Calculated properties

D019 MoCo$_{3}$, Cu$_{\mathrm{Co}}$, on 1 of 18 sublattice sites by MACE-MPA-0 (machine-learned potential) => substitution energy 0.59 eV